[HSE] B2 PdAl (Pm-3m), -1% uniaxial strain along [111]: density of states within about 0.2 eV of the Fermi level = 0.257 states/eV per atom, mean Fermi velocity = 12.73 10⁵ m/s, energy relative to the unstrained cell = 0.826 meV/atom, uniaxial stress, positive in tension = -1.805 GPa
[GGA-PBEsol] TaNbN2 (Imm2), -3% biaxial strain in the (001) plane, other dimensions held: energy relative to the unstrained cell = 60.44 meV/atom, mean in-plane stress, positive in tension = -32.07 GPa
[r²SCAN] orthorhombic Co5 Pd1 Ti6 (Immm, #71): density of states within about 0.4 eV of the Fermi level = 0.805 states/eV per atom, spin polarisation near the Fermi level = 37.81 %, largest spin moment on one atom = 1.499 μB
[PBEsol+SOC] hexagonal As1 Au1 C2 Mn4 (P-6m2, #187) (remark: doubtful): density of states within about 0.2 eV of the Fermi level = 0.496 states/eV per atom